Computed values

cubic CaYHg2 in Fm-3m was studied in PBEsol, where its formation energy equals -0.62 eV/atom.
cubic PdSbTe in P213 was studied in r2SCAN, where its formation energy equals -0.38 eV/atom.
tetragonal Sc2Ir3AuZn2 in P4/mmm was studied in PBEsol, where its formation energy equals -0.62 eV/atom.
Rh3Bi2Se2 in C2/m was studied in PBEsol, where its formation energy equals -0.35 eV/atom.
orthorhombic ZrAsS in Immm was studied in r2SCAN, where its formation energy equals -1.42 eV/atom.
Within r2SCAN, Zn2BeH2F4 in C2 is found to have a formation energy of -1.98 eV/atom.
monoclinic TlPb5S6 in C2/m was studied in r2SCAN, where its formation energy equals -0.59 eV/atom.
TlF in Fm-3m was studied in r2SCAN+rVV10, where its formation energy equals -1.82 eV/atom. In the lab, it shows a formation enthalpy of -326 kJ/mol (NaCl type).
Na3As in P63/mmc was studied in r2SCAN, where its formation energy equals -0.55 eV/atom. Experiment gives it a formation enthalpy of -205 kJ/mol (single crystal, 298.15 K).
trigonal LiMg2Ga3 in P-3m1 was studied in r2SCAN, where its formation energy equals -0.10 eV/atom.
rhombohedral SiP2S6 in R3 was studied in PBE, where its formation energy equals -0.28 eV/atom.
chalcopyrite CuAlSe2 in I-42d was studied in HSE06, where its formation energy equals -0.81 eV/atom.